Calculated properties

ωB97M-V/SMD//B3LYP-D4 with no outer waters run on aqueous conversion of [Fe(C3H2O4)2(H2O)2]⁻ (octahedral, sextet, ligand bound by 4 carboxyl O) to [Fe(C3H2O4)2(H2O)3]⁻ (octahedral, sextet, ligand bound by 3 carboxyl O), balanced by liquid water; ligand, in any protonation state: malonate (remark: not checked against measurements) finished: ΔG°(25 °C) = 37.0 kJ/mol
LAK on r2SCAN geometries run on InGaZnO4 quenched into the amorphous state at 3 K ps⁻¹, O atom (bonded to 2 In and 1 Zn; 2.00 Å from the defect) at interstitial H (charge -1; as a hydroxyl; nearest metals Ga at 2.4 Å, In at 2.4 Å, Zn at 2.4 Å, In at 2.7 Å and Ga at 3.4 Å) (remark: such values missed their lab check; a learned potential made the glass; metals trap two of the electrons, and in HSE06 such forms are almost never as stable as charge +1; includes a lasting rearrangement of the glass) finished: ¹⁷O quadrupole coupling constant (C_Q) = 4.98 MHz
rev-vdW-DF2 run on loss of one H atom from adsorbed CH3C(CH3)NCCH2 to the surface, forming CH3C(CH2)NCCH2* and H*, on Si-terminated NiSi2(111) (remark: not checked against measurements) finished: surface reaction energy ΔE, each adsorbate in its own cell = 0.08 eV
DFT (PBEsol) run on clean (110) surface of molybdenum, band of the Ti-Cl stretch of Cl bonded to Mo and Ti (one mode per cell) at the reacting site after the step TiCl4 → TiCl3* + Cl*, 1.1 nm² surface cell (remark: such values missed their lab check in r2SCAN+rVV10; the product may have lower forms) finished: harmonic vibrational frequency = 357 cm⁻¹